dipotassium zinc diphosphate in No. 136 by r2SCAN+rVV10 -> theoretical density 3.07 g cm⁻³, signed distance to the hull of all other phases (positive above) -20 meV per atom, E<sub>coh</sub> per atom 4.97 eV/atom
trirutile LiV<sub>2</sub>F<sub>6</sub> by r2SCANh -> theoretical density 3.70 g cm⁻³
Cs2KCrF6 in Fm-3m by GGA-PBE -> theoretical density 4.08 g cm⁻³, signed distance to the hull of all other phases (positive above) -30 meV per atom, E<sub>coh</sub> per atom 4.17 eV/atom
CaPbCl4 in I41/amd by r2SCAN+rVV10 -> theoretical density 4.08 g cm⁻³, signed distance to the hull of all other phases (positive above) 41 meV per atom, E<sub>coh</sub> per atom 3.86 eV/atom
ZrTaC<sub>2</sub> in No. 194 by r²SCAN -> theoretical density 10.26 g cm⁻³, signed distance to the hull of all other phases (positive above) 92 meV per atom, E<sub>coh</sub> per atom 8.02 eV/atom, total DOS at the Fermi energy 0.56 per eV per atom
elpasolite K<sub>2</sub>NaTiF<sub>6</sub> by r²SCAN -> theoretical density 3.00 g cm⁻³, signed distance to the hull of all other phases (positive above) -36 meV per atom, E<sub>coh</sub> per atom 4.62 eV/atom
CaBe<sub>2</sub>N<sub>2</sub> in No. 140 by r²SCAN -> theoretical density 2.69 g cm⁻³, signed distance to the hull of all other phases (positive above) 21 meV per atom, E<sub>coh</sub> per atom 5.10 eV/atom
CrPaF7 in Imma by r2SCAN+U -> theoretical density 4.19 g cm⁻³, signed distance to the hull of all other phases (positive above) 96 meV per atom, total DOS at the Fermi energy 0.53 per eV per atom
Ba<sub>4</sub>CaPtIn<sub>2</sub> in No. 69 by r²SCAN -> theoretical density 5.24 g cm⁻³, signed distance to the hull of all other phases (positive above) 56 meV per atom, E<sub>coh</sub> per atom 3.12 eV/atom, total DOS at the Fermi energy 0.59 per eV per atom
CsNaCdO<sub>2</sub> in No. 12 by r²SCAN -> theoretical density 4.93 g cm⁻³, E<sub>coh</sub> per atom 2.99 eV/atom
PbLa<sub>2</sub>I<sub>2</sub> in No. 166 by rev-vdW-DF2 -> theoretical density 6.12 g cm⁻³, signed distance to the hull of all other phases (positive above) -15 meV per atom
uranium(IV) oxide in No. 64 by r2SCAN+U -> theoretical density 10.88 g cm⁻³, signed distance to the hull of all other phases (positive above) -164 meV per atom; vs observed: UO2 (Fm-3m): density = 10.9 g/cm³ (288 to 298 K)
NaHgVO<sub>4</sub> in No. 63 by r²SCAN -> theoretical density 5.68 g cm⁻³, E<sub>coh</sub> per atom 4.41 eV/atom
Mg<sub>5</sub>RhPt<sub>4</sub> in No. 123, ISPIN = 1 by r²SCAN -> theoretical density 10.91 g cm⁻³, E<sub>coh</sub> per atom 4.49 eV/atom, total DOS at the Fermi energy 0.23 per eV per atom
ErMo<sub>2</sub>Si<sub>2</sub>C in No. 123 by r²SCAN -> theoretical density 7.68 g cm⁻³, signed distance to the hull of all other phases (positive above) 110 meV per atom, total DOS at the Fermi energy 0.46 per eV per atom
Ba<sub>3</sub>CuPdO<sub>5</sub> in No. 65 by r²SCAN -> theoretical density 6.17 g cm⁻³, signed distance to the hull of all other phases (positive above) 68 meV per atom, E<sub>coh</sub> per atom 4.83 eV/atom
LuZr<sub>2</sub>B<sub>2</sub> in No. 194 by r²SCAN -> theoretical density 7.62 g cm⁻³, E<sub>coh</sub> per atom 6.19 eV/atom, total DOS at the Fermi energy 0.37 per eV per atom
Zr3N4 in I-43d by GGA-PBE -> theoretical density 4.87 g cm⁻³, signed distance to the hull of all other phases (positive above) 188 meV per atom, E<sub>coh</sub> per atom 7.02 eV/atom; vs observed: Zr3N4 (cubic (c-Zr3N4), I-43d): density = 7.15 g/cm³
cubic Laves phase YIr<sub>2</sub> by r²SCAN -> theoretical density 14.67 g cm⁻³, signed distance to the hull of all other phases (positive above) -151 meV per atom, E<sub>coh</sub> per atom 7.00 eV/atom, total DOS at the Fermi energy 0.52 per eV per atom
dilithium metasilicate in No. 20 by r²SCAN -> theoretical density 2.57 g cm⁻³, E<sub>coh</sub> per atom 5.42 eV/atom; vs observed: Li2SiO3 (Cmc21): density = 2.52 g/cm³ (298 K)
MnWCl7 in P42/mmc by r2SCAN+U -> theoretical density 3.04 g cm⁻³, signed distance to the hull of all other phases (positive above) 29 meV per atom
LaCu in No. 221 by r²SCAN -> theoretical density 6.92 g cm⁻³, signed distance to the hull of all other phases (positive above) 52 meV per atom, E<sub>coh</sub> per atom 4.02 eV/atom, total DOS at the Fermi energy 0.68 per eV per atom
fayalite (iron(II) orthosilicate) by r²SCAN -> theoretical density 4.46 g cm⁻³, signed distance to the hull of all other phases (positive above) 105 meV per atom, E<sub>coh</sub> per atom 5.63 eV/atom; vs observed: density = 4.393 g/cm³ (fayalite, 298 K)
KAlSn<sub>5</sub> in No. 36 by GGA-PBE -> theoretical density 4.78 g cm⁻³, signed distance to the hull of all other phases (positive above) 8 meV per atom, E<sub>coh</sub> per atom 2.99 eV/atom, total DOS at the Fermi energy 0.03 per eV per atom